Calculated properties

BEEF-vdW on rev-vdW-DF2 geometries gives an ordered monolayer of the thiol C11H22S (R-SH → RS* + H*, R = undec-10-enyl, H* on a surface anion) on wurtzite ZnO, clean (10-10) surface (4.47 molecules per nm², 3 per cell) (remark: not checked against measurements) a reaction energy per molecule relative to the uncoated surface and gas-phase molecules (negative = favorable) of -2.21 eV.

r2SCAN+rVV10 on rev-vdW-DF2 geometries gives an ordered monolayer of the carboxylic acid C8H8O2 (R-COOH → RCOO* + ½ H2, R = benzyl) on bare RuAl(110) (3.19 molecules per nm², 2 per cell) (remark: not checked against measurements; r2SCAN+rVV10's magnetism here may be an artefact; a ring has leant over, and binds through its carbons) a reaction energy per molecule relative to the uncoated surface and gas-phase molecules (negative = favorable) of -2.25 eV.